DFT results

We ran hybrid DFT (HSE06) on NaCl-type GaTe (+6.75% shear deformation between [001] and [110]) and found that its average DOS within approximately ±0.2 eV of the Fermi level is 0.385 states/eV per atom, its mean magnitude of the group velocity on the Fermi surface is 11.29 10⁵ m/s and its τ is 0.663 GPa.